Calculated properties

According to PBEsol with ACBN0's U's, CuPd2O3 (Cccm) has a calculated ACBN0 band gap of 0.63 eV.

At the PBEsol with ACBN0's U's level, thallium manganese oxide (Tl3MnO4) (P63) shows a calculated ACBN0 band gap of 1.20 eV.